Computed values

compound & space group & case & functional & remark & result \\
\hline
two-atom system of uncharged He and Y in free space & - & lowest-energy electronic state found & scalar-relativistic r2SCAN & - & ε_HOMO(R = 3.5 Å) -3.18 eV \\
gas-phase ion-pair formation e⁻ + SnCpCl3 → SnCl3⁻ + Cp⁺ + e⁻ & - & - & PBE0-D3(BJ)//ωB97X-D3(BJ) & not checked against measurements & thermochemical threshold E_th(0 K) 6.39 eV \\
hafnon (HfSiO4) & - & aluminum atom occupying a silicon lattice site, charge +1, spin 1, about C2 symmetry, nucleus: Si with 4 O at 1.62 to 1.63 Å, 3.27 Å from the atom with the most spin, mean of 2 alike & DFT-HSE06 & a lower, rearranged state exists; the isotropic part lacks core polarization & isotropic hyperfine constant a(²⁹Si) 1.83 MHz; anisotropic ²⁹Si hyperfine constant b (A∥ = a + 2b) -0.21 MHz \\
a-Si3N4 with 4.3 NH2/nm² and 4.3 NH/nm² & - & acetylacetone (enol) adsorbed, A = 1.16 nm² per cell & HSE06-D3(BJ)//r2SCAN+rVV10 & not checked against measurements; one patch of a glass that a learned potential made; the slab has a lower form & molecular adsorption energy, E(surface + molecule) − E(surface) − E(molecule) -0.76 eV \\
rutile (TiO2) & - & germanium atom occupying a titanium lattice site & r2SCAN with HSE06 band edges + a polaron self-interaction correction & a charge may not be stable; the host's gap is unsure & (+/0) thermodynamic transition level above the valence band edge 0.11 eV; donor ionization energy (+/0) 3.27 eV \\
α-Ge & - & substitutional platinum atom, charge state 0, 1×10²⁰ defects per cm³ & PBEsol (partly with r2SCAN force constants) + T-matrix and Boltzmann transport & the same calculation in r2SCAN missed its lab check; rough, as its electronic state depends on the k-points; the host's gap nearly or wholly closes in this functional; rough, as an atom is too loosely held to be harmonic; the force constants are rough & avg. phonon-defect scattering rate (ΔIFC only, f = 0.5 THz) 47 ns⁻¹; avg. phonon-defect scattering rate (ΔIFC only, f = 1 THz) 45 ns⁻¹; avg. phonon-defect scattering rate (ΔIFC only, f = 1.5 THz) 26 ns⁻¹; avg. phonon-defect scattering rate (ΔIFC only, f = 2 THz) 57 ns⁻¹; avg. phonon-defect scattering rate (ΔIFC only, f = 3 THz) 65 ns⁻¹; avg. phonon-defect scattering rate (ΔIFC only, f = 4 THz) 8.9 ns⁻¹ \\
clean bixbyite In2O3(111) & - & ligand transfer O* + Htfac → O-H* + tfac* (tfac = trifluoroacetylacetonate), which hands tfac to a top In atom (originally bonded to 5 O), surface area of 1.78 nm² per cell & ωB97M-V//r2SCAN+rVV10 & not checked against measurements & E_ads before reaction (negative = bound) -1.40 eV; reaction energy from the separated reactants to the product -1.64 eV; reaction energy (from the separated reactants to the product, in the surface's lowest form found) -2.38 eV \\
amorphous SiOCN with 11% H (modelled as Si40O40N18C10H14) & - & reaction Si-N + H2O → Si-OH + H-N of one molecule with one Si-N bond, at one 1.75 Å bond picked for a low product, with the attacked Si bonded to 2 O and 2 N, and the leaving N to 3 Si at angles of 125° and 126° to the bond & r2SCAN+rVV10 & not checked against measurements; the glass is a bond-switching model & energy of the unreacted molecule adjacent to the bond vs. the isolated molecule and guest-free glass -0.68 eV \\
reaction Ru(EtCp)(dmpd)* → Ru(dmpd)* + (EtCp)* on Ru(0001) precovered with 0.6 (EtCp) per nm² & - & 1.59 nm² cell, dmpd: 2,4-dimethylpentadienyl & harmonic transition-state theory on RPBE//rev-vdW-DF2 & DFT didn't follow the whole path; the saddle is mainly another motion than the bond's breaking; may be too fast, as any rise to the separated fragments isn't counted; the reactant is unbound in this method, so this means little & base-10 logarithm of the forward reaction rate constant in s⁻¹ at 200 °C -3.1; base-10 logarithm of the forward reaction rate constant in s⁻¹ at 300 °C -0.3; base-10 logarithm of the forward reaction rate constant in s⁻¹ at 400 °C 1.7 \\
gas-phase dissociation SiPhF3⁻ → SiF3 + Ph⁻ & - & - & ωB97M-V//ωB97X-D3(BJ) & not checked against measurements; the ion is at best metastable; a dipole-bound anion wouldn't show in this basis & dissociation energy at 0 K 3.61 eV \\
Al & No. 225 & [011] step on the (100) surface, vicinal model: unreconstructed (11 -1 1), single-height steps, terrace width = 15.6 Å & r2SCAN+rVV10 on rescaled PBEsol geometries & such dipoles came out smaller than the few measured ones & dipole moment per step-edge period μ_step (positive for a work function decrease) 0.075 D \\
SiCl3CH2CHCH2 on the silicon-terminated PtSi(011) surface, Miller index referred to axes b < a < c & - & - & optB88-vdW//rev-vdW-DF2 & the same calculation in rev-vdW-DF2 missed its lab check on binding energies & harmonic Gibbs free energy of adsorption at 10 Pa and 200 °C -0.31 eV; harmonic Gibbs free energy of adsorption at 10 Pa and 300 °C 0.00 eV; harmonic Gibbs free energy of adsorption at 10 Pa and 400 °C 0.31 eV \\
gaseous HfOCl2 & - & name: dichlorooxohafnium & ωB97M-V//ωB97X-D3(BJ) & - & O(2p) character of the hole left by vertical ionisation 72 %; Cl(3p) character of the hole left by vertical ionisation 19 %; Hf(5d) character of the hole left by vertical ionisation 7 %; √⟨r²⟩ of the orbital emptied upon vertical ionization 1.6 Å \\
gas-phase reaction Pd(OAc)2 → Pd(OAc) + OAc & - & - & a collision-limit estimate on r2SCAN-D4//PBE0-D3(BJ) & not checked against measurements & upper bound on log10(k∞/s⁻¹) at 200 °C -17.0; upper bound on log10(k∞/s⁻¹) at 300 °C -10.4; upper bound on log10(k∞/s⁻¹) at 400 °C -5.7 \\
C2H5* on Mo(110) & - & in-plane cell area 1.12 nm² & optB88-vdW//rev-vdW-DF2 & - & adlayer formation energy per adsorbate at 6.2/nm², with gaseous CH4 and H2 as reference states 0.82 eV; adlayer formation energy per adsorbate at 8.0/nm², with gaseous CH4 and H2 as reference states 1.13 eV; adlayer formation energy per adsorbate at 8.9/nm², with gaseous CH4 and H2 as reference states 1.34 eV \\
Cl on the Al site at the coincidence interface between NiAl(110) and O-terminated α-quartz SiO2(0001) & - & one impurity atom per 1.74 nm², near-coincidence match of 15:8 surface cells, in-plane rotation 30°, misfit accommodated by straining SiO2 2.9% and 0.8% & DFT-PBEsol & not checked against measurements; an idealized interface, with no sites tried inside the SiO2; the partner has distorted; a lower, rearranged form isn't counted; the solute relaxes over 1 Å off that site & segregation energy at the most stable site, relative to a substitutional site in bulk NiAl (negative = favorable segregation) -3.44 eV \\
chlorine substituted on the Al sublattice at the symmetric (112)[1-10] tilt grain boundary in θ-CuAl2 & - & boundary loaded with 1.21 solute atoms per nm² & DFT-r2SCAN & not checked against measurements; may include another fault beside the boundary; a lower structure may exist & lowest segregation energy relative to the same kind of site in bulk CuAl2 (negative if bound) -0.86 eV \\
reaction RuCl* + H* → Ru* + HCl* on Ru/Si-terminated CsCl-type RuSi(110) & - & - & rev-vdW-DF2 & this method puts whole depositions too far uphill & surface reaction energy ΔE, each adsorbate in its own cell 1.55 eV \\
polar orthorhombic (Pca21) HfO2 with Pb on 6.25% of the cation sites and compensating vacancies on 3.12% of the O sites & - & stress-free, one quasi-random Hf30Pb2O62 cell, uniform polarization reversal with oxygen crossing the cation planes, through Pbcm & DFT-r2SCAN & not checked against measurements & switching barrier E_b 155.8 meV per formula unit; end-point energy difference of the switching path (final minus initial) at fixed dopant arrangement 0.1 meV per formula unit; P_s = ΔP/2 along the c axis 66.0 μC cm⁻² \\
reduced-density amorphous InGaZnO4 (ρ = 5.24 g cm⁻³) & - & O atom (bonded to 2 Ga and 1 Zn at 1.81 to 2.09 Å), defect-free quenched configuration #1 & DFT-r2SCAN & such values missed their lab check; a learned potential made the glass & ¹⁷O quadrupolar coupling constant C_Q 5.39 MHz; quadrupolar asymmetry 0.66 \\
gas-phase dissociative electron attachment e⁻ + MeCHO → CH2CHO⁻ + H & - & parent molecule: acetaldehyde & r2SCAN-D4//ωB97X-D3(BJ) & not checked against measurements & thermochemical threshold E_th(0 K) 2.12 eV \\
bare NiSi(010), in the setting Pnma, whose b is the shortest axis & - & S atom (in SH; bonded to H, and to Si of the surface) of reacted H2S (split into SH (on Si) and H (on Si)), coverage 0.89 per nm² & RPBE ΔSCF on r2SCAN+rVV10 geometries & its lab check passed, but had no case like this; the thin slab distorts; the surface is metastable, as it has a lower form; other products may be lower & S 2p3/2 core-level binding energy (CLBE, Fermi-level reference, aligned to one measured peak) 162.09 eV \\
bare (100) face of TiN & - & reaction [C4H9S]* + MoOCl4 → Cl* + [C4H9S]MoOCl3 at a full inhibitor layer of butanethiol (bound by BuSH → C4H9S* + ½ H2; 5.6 per nm²), A = 1.78 nm² per cell & optB88-vdW//r2SCAN+rVV10 & not checked against measurements; in the adsorbed product the ligand only bridges to the surface; other bonds change too; the reference layer relaxed to a lower form & reaction energy before product desorption, relative to the separated reactants -0.04 eV \\
indium zinc oxide (amorphous, 5 In per 1 Zn) & - & O atom (bonded to 4 In; 3.90 Å from the defect) at an O vacancy (charge +2; the missing O was bonded to 4 In; nearest metals In at 2.1 Å, In at 2.2 Å, In at 2.3 Å, In at 2.3 Å and In at 3.4 Å) & LAK on r2SCAN geometries & such values missed their lab check; a learned potential made the glass; includes a lasting rearrangement of the glass & ¹⁷O quadrupolar coupling constant C_Q -1.31 MHz \\